When the La-Pd-Pb compound LaPdPb [No. 189] is calculated with DFT (r2SCAN), the net magnetic moment μ is 0.00 μB per atom.

When empressite (AgTe) is calculated with r2SCAN+rVV10, the net magnetic moment μ is 0.00 μB per atom.

When Ag2CdSnSeS3 [No. 8] is calculated with DFT (r2SCAN), the net magnetic moment μ is 0.00 μB per atom.

We ran DFT (r2SCAN) on Sr2BeO3 [Cmce] and found that its net magnetic moment μ is 0.00 μB per atom.

When warwickite-type MgGaO(BO3) is calculated with hybrid DFT (HSE06), the net magnetic moment μ is 0.00 μB per atom.

When calcium copper iridium oxide (CaCu3Ir4O12) [No. 204] is calculated with DFT (r2SCAN) (remark: the magnetic order is undecided), the net magnetic moment μ is 0.05 μB per atom.

We ran B3LYP on lanthanum silver oxide (LaAgO2) [No. 166] and found that its net magnetic moment μ is 0.00 μB per atom.

We ran r2SCAN+U+rVV10 on cryolite-type Na3CuF6 (remark: the magnetic order is undecided) and found that its net magnetic moment μ is 0.20 μB per atom.

We ran DFT (r2SCAN) on the Cu-Zn-In compound Cu6ZnIn [No. 25] and found that its net magnetic moment μ is 0.00 μB per atom.

When CePd3Se4 [Pm-3n] is calculated with r2SCAN+rVV10 (remark: the magnetic order is undecided), the net magnetic moment μ is 0.00 μB per atom.

We ran r2SCAN+rVV10 on promethium silver antimonide (PmAgSb2) [No. 129] (remark: 4f moments left out) and found that its net magnetic moment μ is 0.00 μB per atom.

When Ba2Mg(AsO4)2 [No. 14] is calculated with SCAN, the net magnetic moment μ is 0.00 μB per atom.

We ran r2SCAN+rVV10 on La5Sb4Br [Immm] and found that its net magnetic moment μ is 0.00 μB per atom.

When zincblende CdS [No. 216] is calculated with hybrid DFT (HSE06), the net magnetic moment μ is 0.00 μB per atom.

When In2SiS [No. 122] is calculated with hybrid DFT (HSE06), the net magnetic moment μ is 0.00 μB per atom.

We ran r2SCANh on magnesium zinc sulfide (Mg3ZnS4) [No. 215] and found that its net magnetic moment μ is 0.00 μB per atom.

We ran DFT (r2SCAN) on the La-Ni-Bi compound La2NiBi [No. 62] and found that its net magnetic moment μ is 0.00 μB per atom.

When spinel HgAl2Se4 is calculated with r2SCANh, the net magnetic moment μ is 0.00 μB per atom.

When thorium chloride (ThCl2) [No. 194] is calculated with r2SCAN+rVV10, the net magnetic moment μ is 0.00 μB per atom.

We ran DFT (r2SCAN) on silver aluminum iridium oxide (Ag8Al7IrO16) [No. 164] and found that its net magnetic moment μ is 0.00 μB per atom.

When Ag16Al8B8TeS31 [P1] is calculated with B3LYP, the net magnetic moment μ is 0.00 μB per atom.

When sodium lead selenide (NaPb4Se5) [No. 71] is calculated with r2SCAN+rVV10, the net magnetic moment μ is 0.00 μB per atom.

When CrB-type SrSi [No. 63] is calculated with DFT (r2SCAN), the net magnetic moment μ is 0.00 μB per atom.

We ran DFT (r2SCAN) on FeAl15Ge16O48 [No. 149] (remark: the magnetic order is undecided) and found that its net magnetic moment μ is 0.06 μB per atom.